Computed values

PH<sub>3</sub> adsorbate on As–S-paired GaAs(100)-(2×2), adsorbed without dissociation, 0.78/nm² by r2SCAN+rVV10 (remark: a bond of the surface opens) → surface deformation energy 0.92 eV, E<sub>def</sub>(adsorbate) 0.13 eV, interaction energy of the deformed adsorbate and surface -1.50 eV, E<sub>ads</sub>,nl (nonlocal dispersion part of the adsorption energy) -0.21 eV, adsorption ΔZPE 0.09 eV, highest harmonic vibrational frequency of the adsorbate 2451 1/cm
atomic N adsorbed on AlN(10-10), with one OH on each top Al and one H on each top N, coverage 1.08 per nm² by r2SCAN+rVV10 (remark: the surface is metastable, as it has a lower form; a bond of the surface opens) → surface deformation energy 5.83 eV, interaction energy of the deformed adsorbate and surface -7.56 eV, E<sub>ads</sub>,nl (nonlocal dispersion part of the adsorption energy) -0.11 eV, adsorption ΔZPE 0.13 eV, highest harmonic vibrational frequency of the adsorbate 1186 1/cm
O<sub>2</sub> adsorbate on a hydroxylated monoclinic ZrO<sub>2</sub>(001) surface with a bridging OH coverage of 7.5 per nm², adsorbed without dissociation, 0.93/nm² by r2SCAN+rVV10 → surface deformation energy 0.01 eV, E<sub>def</sub>(adsorbate) 0.00 eV, interaction energy of the deformed adsorbate and surface -0.23 eV, E<sub>ads</sub>,nl (nonlocal dispersion part of the adsorption energy) -0.13 eV, adsorption ΔZPE 0.02 eV, highest harmonic vibrational frequency of the adsorbate 1610 1/cm
GeH4 adsorbed on aminated monoclinic HfO2(001), with 3.8 bridging NH2 and 3.8 bridging OH per nm², coverage 0.95 per nm², intact by r2SCAN+rVV10 (remark: the surface is metastable, as it has a lower form) → surface deformation energy 0.01 eV, E<sub>def</sub>(adsorbate) 0.00 eV, interaction energy of the deformed adsorbate and surface -0.34 eV, E<sub>ads</sub>,nl (nonlocal dispersion part of the adsorption energy) -0.20 eV, adsorption ΔZPE 0.03 eV, highest harmonic vibrational frequency of the adsorbate 2184 1/cm
SiH2(NHtBu)2 adsorbed on 4H-SiC(0001), with one H on each top Si atom, coverage 0.64 per nm², intact by r2SCAN+rVV10 → surface deformation energy 0.00 eV, E<sub>def</sub>(adsorbate) 0.01 eV, interaction energy of the deformed adsorbate and surface -0.49 eV, E<sub>ads</sub>,nl (nonlocal dispersion part of the adsorption energy) -0.43 eV
EtSH adsorbed on α-quartz SiO2(0001) with 9.7 F per nm², adsorbed without dissociation, 0.70/nm² by r2SCAN+rVV10 → surface deformation energy 0.02 eV, E<sub>def</sub>(adsorbate) 0.00 eV, interaction energy of the deformed adsorbate and surface -0.33 eV, E<sub>ads</sub>,nl (nonlocal dispersion part of the adsorption energy) -0.17 eV
O2 adsorbed on GaN(0001), with H on three in four of the top Ga atoms, coverage 0.95 per nm², intact by r2SCAN+rVV10 (remark: the slab has an unscreened polarization field; at best metastable, as a reacted form is lower in r2SCAN+rVV10) → surface deformation energy 0.02 eV, E<sub>def</sub>(adsorbate) 0.00 eV, interaction energy of the deformed adsorbate and surface -0.39 eV, E<sub>ads</sub>,nl (nonlocal dispersion part of the adsorption energy) -0.14 eV, adsorption ΔZPE 0.03 eV, highest harmonic vibrational frequency of the adsorbate 1545 1/cm
SiF4 adsorbed on bare Pd(111), coverage 0.95 per nm², intact by r2SCAN+rVV10 → surface deformation energy 0.00 eV, E<sub>def</sub>(adsorbate) 0.00 eV, interaction energy of the deformed adsorbate and surface -0.38 eV, E<sub>ads</sub>,nl (nonlocal dispersion part of the adsorption energy) -0.24 eV, adsorption ΔZPE 0.01 eV, highest harmonic vibrational frequency of the adsorbate 1019 1/cm
SiH<sub>3</sub>(NiPr<sub>2</sub>) on Si<sub>0.5</sub>Ge<sub>0.5</sub>(100) whose Si–Ge dimers carry OH on Si and H on Ge, alternating sides along the row, adsorbed without dissociation, 0.82/nm² by r2SCAN+rVV10 (remark: one random arrangement of the alloy) → surface deformation energy 0.22 eV, E<sub>def</sub>(adsorbate) 0.12 eV, interaction energy of the deformed adsorbate and surface -1.06 eV, E<sub>ads</sub>,nl (nonlocal dispersion part of the adsorption energy) -0.46 eV
ZrCl<sub>4</sub> on hydroxylated α-Al<sub>2</sub>O<sub>3</sub>(1-102) (4.1 terminal OH, 4.1 bridging OH per nm²), adsorbed without dissociation, 0.82/nm² by r2SCAN+rVV10 (remark: a bond of the surface opens) → surface deformation energy 2.78 eV, E<sub>def</sub>(adsorbate) 3.24 eV, interaction energy of the deformed adsorbate and surface -9.45 eV, E<sub>ads</sub>,nl (nonlocal dispersion part of the adsorption energy) -0.70 eV, adsorption ΔZPE 0.05 eV, highest harmonic vibrational frequency of the adsorbate 416 1/cm
CoCp2 adsorbed on bare θ-TaN(0001), ending in Ta, adsorbed without dissociation, 1.12/nm² by r2SCAN+rVV10 (remark: partly dissociated, with a bond stretched by over 18%; the surface is metastable, as it has a lower form) → surface deformation energy 0.14 eV, E<sub>def</sub>(adsorbate) 12.92 eV, interaction energy of the deformed adsorbate and surface -20.56 eV, E<sub>ads</sub>,nl (nonlocal dispersion part of the adsorption energy) -1.29 eV
Co(CO)<sub>3</sub>(NO) adsorption complex on fully NH-terminated TiN(111), the NH sitting in the following N layer positions, adsorbed without dissociation, 1.08/nm² by r2SCAN+rVV10 (remark: an idealized termination) → surface deformation energy 0.01 eV, E<sub>def</sub>(adsorbate) 0.03 eV, interaction energy of the deformed adsorbate and surface -0.58 eV, E<sub>ads</sub>,nl (nonlocal dispersion part of the adsorption energy) -0.34 eV
W(NtBu)2(NMe2)2 adsorbed on W(110), with half a layer of O in threefold hollows (2×1), adsorbed without dissociation, 0.59/nm² by r2SCAN+rVV10 → surface deformation energy 0.61 eV, E<sub>def</sub>(adsorbate) 1.87 eV, interaction energy of the deformed adsorbate and surface -4.65 eV, E<sub>ads</sub>,nl (nonlocal dispersion part of the adsorption energy) -1.45 eV
NO on clean Al(111), adsorbed without dissociation, 0.91/nm² by r2SCAN+rVV10 (remark: at best metastable, as a reacted form is lower in r2SCAN+rVV10) → surface deformation energy 0.18 eV, E<sub>def</sub>(adsorbate) 2.57 eV, interaction energy of the deformed adsorbate and surface -5.65 eV, E<sub>ads</sub>,nl (nonlocal dispersion part of the adsorption energy) -0.12 eV, adsorption ΔZPE 0.05 eV, highest harmonic vibrational frequency of the adsorbate 876 1/cm
ZrCl<sub>4</sub> on Ge(110) terminated by one H atom per surface Ge atom, adsorbed without dissociation, 0.74/nm² by r2SCAN+rVV10 → surface deformation energy 0.01 eV, E<sub>def</sub>(adsorbate) 0.05 eV, interaction energy of the deformed adsorbate and surface -0.47 eV, E<sub>ads</sub>,nl (nonlocal dispersion part of the adsorption energy) -0.29 eV, adsorption ΔZPE 0.01 eV, highest harmonic vibrational frequency of the adsorbate 414 1/cm
SiH<sub>3</sub>(NiPr<sub>2</sub>) adsorbed on bare rutile-phase SnO<sub>2</sub>(110), adsorbed without dissociation, 0.78/nm² by r2SCAN+rVV10 (remark: at best metastable, as a reacted form is lower in r2SCAN+rVV10) → surface deformation energy 0.17 eV, E<sub>def</sub>(adsorbate) 0.27 eV, interaction energy of the deformed adsorbate and surface -1.95 eV, E<sub>ads</sub>,nl (nonlocal dispersion part of the adsorption energy) -0.55 eV